Calculated properties

formula & space group & system & method & remark & result \\
\hline
CoPtNi2Al4 & P4mm & (110) surface, 8.1 Å film & PBEsol & - & surface energy 1.8 J/m2 \\
K3ScH4F2 & P-1 & - & PBEsol & doubtful: the cell and its end members may not have kept one structure & energy of mixing from K3ScF6 and K3ScH6 in the C2/m structure -2.559 meV/atom \\
La2AgP2O & C2/m & (110) surface, 8.0 Å film & PBEsol & - & surface energy 1.1 J/m2 \\
PtPd3P & C2/m & - & r²SCAN+SOC & - & density of states within about 0.2 eV of the Fermi level 0.417 states/eV per atom \\
MgZnGeSiAs4 & I-4 & - & MS1 & - & formation energy -0.2 eV/atom \\
rutile RuO2 & - & O-site S, 1 out of 16 & r²SCAN & - & substitution energy 2.6 eV \\
Cu2Sb-type MnAlGe & - & Al-site Li, 1 out of 8 & r²SCAN+rVV10 & - & substitution energy 0.1 eV \\
Zr2Zn3 (100) & Fdd2 & slab thickness = 6.9 Å & HSE06 & doubtful: it includes the strain energy of another functional's geometry & surface energy 1.7 J/m2 \\
TiIrCoGe & I-4m2 & (100) surface, 3.8 Å film & r²SCAN+rVV10 & - & surface energy 2.3 J/m2 \\
NiB & Cmcm & - & r²SCAN & - & density of states within about 0.4 eV of the Fermi level 0.291 states/eV per atom \\
Na2HgSnSe4 (100) & I-4 & slab thickness = 16.8 Å & PBEsol & - & surface energy 0.2 J/m2 \\
MgWPd6 & P4/mmm & neutral antisite Mg on the Pd sublattice (next to 2 Mg, 8 Pd and 2 W), supercell of 32 atoms & r²SCAN & - & mean outward shift of the defect site's first shell of neighbours 0.014 Å; largest shift of a host atom 0.134 Å \\